{"formula": "intermetallic CrMn8Ni9Al18", "sg": "C2/m", "case": "(111) slab", "xc": "DFT-r2SCAN", "surface energy γ [J m-2]": 1.89}
{"formula": "MgPd6Sb", "sg": "P4/mmm", "case": "(001) surface", "xc": "DFT-r2SCAN", "surface energy γ [J m-2]": 1.45}
{"formula": "AgBi3", "sg": "Imm2", "case": "(011) surface", "xc": "r²SCAN+rVV10", "surface energy γ [J m-2]": 0.45}
{"formula": "In2SeS2", "sg": "I41md", "case": "(211) surface", "xc": "r²SCAN+rVV10", "remark": "perhaps lowered by a distortion", "surface energy γ [J m-2]": 0.56}